Simulation summary

According to r2SCAN+rVV10, Ca2PbO3 (space group P21/m) has a formation energy of -2.55 eV/atom. At the r2SCAN+U level, NaNiAsO₄ (space group R3̄, no. 148) shows a formation energy of -1.64 eV/atom. At the r2SCAN+rVV10 level, Cs₂CdO₂ (space group Pbcn, no. 60) shows a formation energy of -1.30 eV/atom. According to r2SCAN+rVV10, (C₂H₈N)₂(Br₂)Br₂ (space group P1̄, no. 2) has a formation energy of -0.30 eV/atom.